Calculations on Al(CH3CH(CH2)CH3)F2 on the Al-terminated NiAl(100) surface with rev-vdW-DF2 yield a shortest Al_ads–Al_surf distance of 2.82 Å, a closest F(ads)–Al(surf) contact of 1.83 Å, a d(Al–C) in the adsorbate of 1.97 Å, a length of the longest C-C bond within the adsorbed species of 1.54 Å and a d(Al–F) in the adsorbate of 1.89 Å.